Computed values

- Cr<sub>2</sub>TiHf<sub>3</sub>Si<sub>4</sub> in Amm2, No. 38: SevenNet-0 (machine-learned potential) (remark: doubtful: the cell and its end members may not have kept one structure) ΔE<sub>mix</sub> vs. P4/mbm Hf<sub>2</sub>CrSi<sub>2</sub> and P4/mbm Ti<sub>2</sub>CrSi<sub>2</sub> 3.563 meV/atom